{"compound": "one H substituting for O in amorphous In-Ga-Mg oxide (In:Ga:Mg = 1:1:1)", "method": "HISS", "remark": "a learned potential made the glass; not checked against measurements", "σ(ΔE) over sites per H for vacancy filling from H2(g), q_empty = 0, q_filled = +1, EF = E_CBM [eV]": 0.52, "σ(ΔE) over sites per H for vacancy filling from H2(g), q_empty = +2, q_filled = +1, EF = E_CBM [eV]": 0.52}